Simulation summary

amorphous phase of In-Ga-Zn-O with 4:1:1 cation stoichiometry, O atom (bonded to 2 In and 1 Ga; 2.55 Å from the defect) at interstitial H (charge -1; as H on metal; nearest metals In at 1.9 Å, Zn at 2.0 Å, In at 2.0 Å, Ga at 3.2 Å and In at 3.5 Å)
functional: HSE06 on r2SCAN geometries
remark: such values missed their lab check; a learned potential made the glass; usually not the lowest form at this charge
quadrupole coupling C_Q of ¹⁷O: 4.70 MHz

Cr + Xe system (two neutral atoms in free space), lowest state found, positive when the dipole vector (− to +) points toward Xe
functional: scalar-relativistic r2SCAN
dipole moment (0.7 Å apart): -5.16 D
dipole moment (0.8 Å apart): -2.44 D
dipole moment (0.9 Å apart): -0.28 D
dipole moment (1 Å apart): 0.71 D
dipole moment (1.1 Å apart): 0.54 D
dipole moment (1.2 Å apart): 0.25 D

clean W(110), reaction Mo(CO)6 → Mo(CO)5* + CO* at a full inhibitor layer of ethanethiol (bound by EtSH → C2H5S* + ½ H2; 6.1 per nm²), less one molecule per cell,, cell footprint 1.48 nm², gas pressure set to 10 Pa
functional: transition-state theory on r2SCAN+rVV10
remark: not checked against measurements; from a constrained structure, not a true saddle; other bonds change too; the inhibitors move aside, over an unknown barrier; the top may be a constrained point on the way into the layer; with estimated vibrations
log10 of the reverse rate constant in s⁻¹ (250 °C): -7.7

tetragonal (P42/nmc) Hf0.5Zr0.5O2 with Ti on 6.25% of the cation sites, stress-free, one quasi-random Hf15Zr15Ti2O64 cell
functional: DFT (LDA)
remark: not checked against measurements
shortest edge of the pseudocubic cell: 5.006 Å
middle edge of the pseudocubic cell: 5.010 Å
longest edge of the pseudocubic cell: 5.105 Å

Ta in Im-3m, freestanding 1.17 nm (110) film, 5 layers of atoms, upper face decorated with ordered chlorine adatoms (6.5 nm⁻²), J ∥ [1-1-1], T = 300 K
functional: PBEsol + non-self-consistent spin-orbit coupling on rescaled r2SCAN geometries
remark: not checked against measurements
ballistic conductance per width: 16.7 G₀/nm
ballistic conductance per cross-sectional area: 1.11 ×10¹⁵ S/m²
ratio to the bulk's ballistic conductance per area: 0.614
ratio to the bulk's conductivity (at the same constant relaxation time): 0.390
ratio to the clean film's ballistic conductance (along the same crystal direction): 0.839

the aqueous cleavage of the Si-N bond of Si(NH2)2F-NHSiH3 (a cluster model of silicon nitride) by H3PO4 with H3O⁺, 3 further explicit waters, etchant at 1 mol/L, its parts already together, associative path
functional: PBE0-D3(BJ)/SMD//B3LYP-D4
remark: this method missed its lab check
Gibbs energy of the fourth transition state relative to the separated reactants (H transfer, 25 °C): -85.9 kJ/mol
Gibbs energy of the fourth intermediate relative to the separated reactants (adduct, 25 °C): -117.4 kJ/mol
Gibbs energy of the fifth intermediate relative to the separated reactants (adduct, 25 °C): -132.1 kJ/mol
Gibbs energy of the sixth transition state relative to the separated reactants (Si-N breaks, 25 °C): -86.7 kJ/mol
Gibbs energy of the product complex relative to the separated reactants (25 °C): -131.3 kJ/mol

amorphous In-Ga-Zn oxide (In:Ga:Zn = 1:1:2), metal atom (of those within 4 Å) whose 1s level changes most at interstitial H (charge +1)
functional: r2SCAN ΔSCF
remark: not checked against measurements; a learned potential made the glass; without the cell's charged background, about 0.2 eV higher per unit of positive charge
core-level Ga 2p binding-energy shift (relative to its element's mean in the defect-free film, mean over 7 sites where that is Ga): 0.14 eV
core-level Ga 2p binding-energy shift (relative to its element's mean in the defect-free film, lowest of 7 sites where that is Ga): -0.22 eV
core-level Ga 2p binding-energy shift (relative to its element's mean in the defect-free film, highest of 7 sites where that is Ga): 0.26 eV

bilayer PtSe2 in antiparallel alignment as it slides from the AbC AcB to the AbC BaC configuration, at 8 GPa vertical pressure, sites listed from the bottom up, capitals for anions
functional: r2SCAN+rVV10
remark: not checked against measurements
energy of a shear domain wall (Frenkel-Kontorova model): 1.655 eV/nm
energy of a tensile domain wall (Frenkel-Kontorova model): 2.758 eV/nm
width of a tensile domain wall (Frenkel-Kontorova model): 2.76 nm

wurtzite AlN with Zn on 16.7% of the cation sites and Ti on 16.7% of the cation sites, (0001) film at -1% biaxial strain, one quasi-random Al32Zn8Ti8N48 cell
functional: DFT (LDA)
remark: the same calculation in HSE06 missed its lab check
theoretical band gap (counting any defect levels): 1.26 eV

GaAs(110) with one OH adsorbed at each top-layer Ga site and one H at each top-layer As site, Cl atom (in ClMoO2; bonded to Mo) of the adsorbed product of the step O-H* + MoO2Cl2 → O-MoO2Cl* + HCl, at a coverage of 0.74/nm²
functional: r2SCAN on r2SCAN+rVV10 geometries
remark: the surface is metastable, as it has a lower form; the product may have lower forms; less sure, as electrons probably drifted into a level that the hole pulls down
Bader charge of Cl (with the core hole, counting its charge): 0.14 e
adsorbate's gain of Bader electrons with the core hole (which overstates the charge transfer): 0.27

gaseous InMe(OtBu), name: (tert-butoxo)(methyl)indium
functional: r2SCAN-D4//ωB97X-D3(BJ)
remark: not checked against measurements
vertical ionization energy: 7.19 eV
adiabatic ionization energy: 6.36 eV
vertical electron affinity: 1.22 eV
adiabatic electron affinity: 1.65 eV
anion vertical detachment energy: 1.79 eV

wurtzite AlN in P63mc, Si on Al's site, charge +1, no free-carrier scattering, 1e20 defects/cm³, averaged over directions
functional: r2SCAN + T-matrix and Boltzmann transport
remark: this method missed its lab check on dopants that give free carriers; the defect's scattering is probably a little low
lattice thermal conductivity at 300 K (free paths limited by boundaries to 20 nm): 35.0 W/(m K)
lattice thermal conductivity at 300 K (free paths limited by boundaries to 100 nm): 93.0 W/(m K)
lattice thermal conductivity at 300 K (free paths limited by boundaries to 1000 nm): 199 W/(m K)